DFT results

[HSE12s] AlGaTe3 [Cc], -1% biaxial strain in the (100) plane: calculated band gap = 1.20 eV
[LDA] Na2TaNbO6 [Imm2] (remark: doubtful: it includes the strain energy of another functional's geometry): formation energy = -2.89 eV/atom